Simulation summary

We ran DFT (r2SCAN) on AlZnIr₂ (Fm3̄m) and found that its minimum iridium–aluminum bond distance d_min is 2.59 Å and its minimum iridium–zinc bond distance d_min is 2.59 Å.

When Ba₃As₄O (P2₁/c) is calculated with r2SCAN+rVV10, the hole mass 8° off the bc-plane normal is 1.0 m₀, the hole effective mass along [010] is 1.2 m₀ and the hole band mass in a direction inclined at 8° to [001] is 2.9 m₀.

When Bi₂Au₂SrBa (P3̄m1) is calculated with r2SCAN+rVV10, the n(Ba 5p) per atom summed over filled states is 6.0, the mean energy of the filled barium 5p states measured from the Fermi level is -14.26 eV, the n(Au 5d) per atom summed over filled states is 9.8, the mean energy of the filled gold 5d states measured from the Fermi level is -4.83 eV, the n(Bi 6s) per atom summed over filled states is 1.8 and the mean energy of the filled bismuth 6s states measured from the Fermi level is -11.35 eV.

When titanium dioxide (Pnma) is calculated with r2SCAN shifted to the HSE06 gap, the direct absorption edge (α = 1 μm⁻¹) is 4.96 eV, the calculated optical absorption onset relative to Eg is 0.19 eV, the direct absorption edge (α = 10 μm⁻¹) is 5.08 eV, the α at 589 nm (direct transitions only) is 0.00 per μm and the ideal solar cell efficiency for a 0.5 μm thick absorber with direct absorption only is 0.0 %.

We ran r2SCAN+U+rVV10 on RbTl2TiBr6 (P-1) and found that its mean Bader atomic volume of rubidium is 28.7 Å^3, its mean Bader atomic volume of thallium is 35.8 Å^3, its mean Bader atomic volume of titanium is 10.3 Å^3 and its mean Bader atomic volume of bromine is 38.5 Å^3.

We ran DFT (r2SCAN) on Cu₃Ni₄Si (I4/mmm) and found that its unscreened plasma frequency is 5.39 eV, its √⟨v_F²⟩ is 5.54 ×10⁵ m/s, its resistivity–mean free path product (ρλ) is 9.69 ×10⁻¹⁶ Ω m², its lowest Drude plasma frequency is 4.79 eV, its largest principal plasma frequency is 6.43 eV and its ρ × λ (best axis) is 6.92 ×10⁻¹⁶ Ω m².

When Al₂PtCaSi (I4mm) is calculated with DFT (r2SCAN), the calculated energy gap is 0.00 eV.

When Ba8PtO2 (C2/m) is calculated with r2SCAN+rVV10, the Fermi-level density of states is 0.61 per eV per atom.

When Ag3SbS3 (P21/c) is measured, the density is 5.94 g/cm³ (pyrostilpnite). When Ag3SbS3 (R3c) is measured, the formation enthalpy is -0.209 eV/atom (298 K, EMF). When silver thioantimonite (P2₁/c) is calculated with DFT (r2SCAN), the energy above the convex hull is 0.0 meV atom⁻¹, the cohesive energy per atom is 3.08 eV atom⁻¹, the density ρ is 5.78 g/cm3 and the formation enthalpy with spin-orbit coupling is -0.214 eV atom⁻¹.

We ran DFT (r2SCAN) on GaZn₅Au₈ (I4̄) and found that its ε2^inter(0.5 eV) is 223, its ε2^inter(0.75 eV) is 117, its ε2^inter(1 eV) is 65, its ε2^inter(1.25 eV) is 39, its ε2^inter(1.5 eV) is 21 and its ε2^inter(2 eV) is 9.8.

We ran r2SCAN + spin-orbit coupling on ThAgKCl₆ (P3̄1c) and found that its SOC-induced valence-band spin splitting is 0.00 meV, its valence-band linear Rashba/Dresselhaus spin-splitting coefficient is 0.00 eV Å, its CB spin splitting is 0.00 meV and its SOC-induced spin-splitting parameter α (conduction band) is 0.00 eV Å.

We ran DFT (r2SCAN) on ZrNi5Si2 (Immm) and found that its unscreened plasma frequency is 3.01 eV, its √⟨v_F²⟩ is 2.63 ×10⁵ m/s, its resistivity–mean free path product (ρλ) is 16.6 ×10⁻¹⁶ Ω m², its lowest Drude plasma frequency is 2.52 eV, its largest principal plasma frequency is 3.32 eV and its ρ × λ (best axis) is 14.0 ×10⁻¹⁶ Ω m².

When Eu₂Sr₂SbAsO (I4mm) is calculated with r2SCAN+rVV10, the magnetization is 0.84 T and the spin polarization at the Fermi level is 93 %.

When Zn₄Ag₂Cu (P1) is calculated with DFT (r2SCAN), the average Bader charge of Cu is -0.20 e, the average Bader charge of Ag is -0.25 e and the average Bader charge of Zn is 0.18 e.

We ran DFT (r2SCAN) on CsKPdH4 (I-4m2) and found that its r2SCAN gap without SOC is 2.84 eV.

When cesium dodecachlorododecaborate (Fm3̄) is calculated with r2SCAN+rVV10, the average Bader charge of Cs is 0.90 e, the average Bader charge of B is 0.57 e and the average Bader charge of Cl is -0.72 e.

When HfBiGe₂O₈ (I4̄m2) is calculated with DFT (r2SCAN), the unscreened plasma energy of the conduction electrons is 2.42 eV, the smallest principal value of unscreened ħω_p is 0.33 eV, the energy of the lowest plasmon mode is 1.31 eV, the interband threshold energy Eib is 1.88 eV, the energy width of the transparent range above the plasmon is 0.57 eV and the solar absorptance at zero transmittance is 75 %.

When Pa₂CoS₆ (P2₁/c) is calculated with DFT (r2SCAN), the n(Co 3d) per atom summed over filled states is 7.7, the Co 3d-band center vs. VBM (occupied states) is -1.78 eV, the n(Pa 6d) per atom summed over filled states is 2.7, the n(Pa 5f) per atom summed over filled states is 1.7, the Pa 5f-band center vs. VBM (occupied states) is -2.08 eV and the n(S 3p) per atom summed over filled states is 4.3.

When NaK₃Rb₂I₆ (C2/m) is calculated with r2SCAN+rVV10, the Rb-site Vzz is 0.50 ×10²¹ V/m², the Rb-site field-gradient asymmetry parameter is 0.11, the magnitude of CQ(Rb) is 1.63 MHz, the highest zero-field quadrupole resonance frequency of the Rb nuclei is 0.816 MHz, the Na-site Vzz is -0.091 ×10²¹ V/m² and the Na-site field-gradient asymmetry parameter is 0.31.

When InPb₂TlF₈ (P2/m) is calculated with DFT (r2SCAN), the ΔEf is -2.50 eV atom⁻¹.

We ran DFT (r2SCAN) on TaHfSb (I4/mmm) and found that its electronic density of states N(EF) with SO coupling is 0.39 per eV per atom.

We ran DFT (r2SCAN) on bismuth copper oxysulfide (P4/nmm) and found that its bulk modulus B0 is 95 GPa.

We ran DFT (r2SCAN) on YNi2 (P6/mmm) and found that its average Bader charge of Y is 1.71 e and its average Bader charge of Ni is -0.86 e.

We ran DFT (r2SCAN) on Ba3Zn8 (Immm) and found that its bulk modulus B0 is 37 GPa.